DFT results

Q: What does DFT (r2SCAN) give for Sc2TlC (R-3m, #166)?
A: The magnetization M is 0.00 μB per atom.